clean Si(001)-2×1 with −3.0% in-plane biaxial strain, reaction AsH3(g) → AsH2* + H* (dissociative adsorption) at the two atoms of one dimer (bare Si and bare Si), 2.22 nm² simulation cell by transition-state theory on rev-vdW-DF2//r2SCAN+rVV10 (remark: r2SCAN+rVV10 missed its lab check on barriers) => log10 of the rate constant of crossing the barrier in s⁻¹ (from the adsorbed state, 800 °C) 10.1, log10 of the rate constant of crossing the barrier in s⁻¹ (from the adsorbed state, 1000 °C) 10.6
hydrogen-passivated (2×1) reconstruction of the silicon (001) surface, outside the reaction site, reaction Ge2H6(g) → GeH3* + GeH3* (dissociative adsorption) at neighbouring atoms of two dimers in one row (bare Ge and bare Ge), 2.36 nm² simulation cell by transition-state theory on rev-vdW-DF2//r2SCAN+rVV10 (remark: r2SCAN+rVV10 missed its lab check on barriers) => log10 of the rate constant of crossing the barrier in s⁻¹ (from the adsorbed state, 800 °C) 9.5, log10 of the rate constant of crossing the barrier in s⁻¹ (from the adsorbed state, 1000 °C) 9.9